crystal & symmetry & case & expt. & method & enthalpy of formation [eV per atom] \\
\hline
Ba2La4CuPtO10 & Cmmm & - & - & r2SCAN+U & -2.97 \\
CaLaCoNbO6 & Pc & - & - & r2SCAN+U & -3.05 \\
NiAs-type ScTe & P63/mmc & - & - & r2SCAN+rVV10 & -1.36 \\
CaAg10Zn2 & C2/m & no spin & - & r2SCAN & -0.10 \\
Ca3IrSi3 & Cm & spin polarization neglected & - & r2SCAN & -0.67 \\
YAP (yttrium orthoaluminate) & - & - & formation enthalpy = -1813.4 kJ/mol (perovskite, 298 K) & PBE0 & -3.49 \\
BaZn(CO3)F2 & P6_3/m & - & - & r2SCAN & -2.57 \\
MgCdSn2P4 & I-4 & - & - & r2SCAN+rVV10 & -0.28 \\
lanthanum(III) tungstate & C2/c & - & formation enthalpy = -4540 kJ/mol, or -2.768 eV/atom & r2SCAN & -2.87 \\
HoFe2Ge2 & I4/mmm & - & - & r2SCAN & -0.47 \\
CdAl12O19 & P6_3/mmc & - & - & r2SCAN+rVV10 & -3.21 \\
La3AgSnS7 & P63 & - & - & r2SCAN+rVV10 & -1.78 \\
Ni2BiS & P4/nmm & - & - & r2SCAN & -0.05 \\
Sc2SeS2 & Immm & - & - & HSE06 & -2.06 \\
Zr6Ge2O & P4/mnc & - & - & r2SCAN & -0.95 \\
PbSnSe2 & R-3m & - & - & r2SCAN+rVV10 & -0.55 \\
CaY2O4 & Fd-3m & - & - & r2SCAN & -3.63 \\
Er3Ga5O12 & Ia-3d & - & - & HSE06+D3 & -2.78 \\
Zn2MnTa2O8 & C2/c & - & - & r2SCAN & -2.50 \\
Nb3O & R-3c & - & - & r2SCANh & -0.99 \\
tin ditelluride & P-3m1 & - & - & r2SCAN & -0.13 \\
Be4Te3S & P-4m2 & - & - & r2SCAN+rVV10 & -0.58 \\
Ta3Nb2 & I4/mmm & - & - & r2SCAN & 0.00 \\
Zr2RuSi2 & C2/m & - & - & r2SCAN & -0.97 \\
Sc4AsTe3 & P-3m1 & - & - & r2SCAN+rVV10 & -1.45 \\
Heusler Pd2MnGe & - & - & - & r2SCAN & -0.43 \\
CaY2Ge4O12 & Cmme & - & - & r2SCAN & -2.60 \\
Cu2GaBS4 & I-4 & - & - & r2SCAN & -0.57 \\
orthorhombic LaGaO3 & Pnma & - & - & HSE06 & -2.80 \\
zinc silicate-II & - & - & Zn2SiO4 (R-3): formation enthalpy = -1636.7 kJ/mol, or -2.4233 eV/atom (298 K) & r2SCAN & -2.25 \\
Mg14AgIn & P3m1 & - & - & r2SCAN & -0.05 \\
LiPt & P-6m2 & - & - & r2SCAN & -0.64 \\